* Rh6In3B2Sn2 in P-62m, neutral indium on the rhodium site (In_{Rh}), 26 atoms per supercell: PBEsol average DOS within approximately ±0.4 eV of the Fermi level 0.299 states/eV per atom
* Mo in Im-3m, Sc substituting for Mo, 1 in 32: r²SCAN+SOC (remark: doubtful) substitution energy -0.17 eV
* Cd2HgSSe2 in P3m1: PBEsol V/N 27.2 Å³ per atom
* TiCu2Ag2Al in Amm2: PBEsol formation energy from the elements -0.12 eV per atom